YTaN2(10-10) slab (space group R-3m, rhombohedral), slab thickness = 5.6 Å | PET-OMat-S (machine-learned potential) | γ_surf: 1.74 J m-2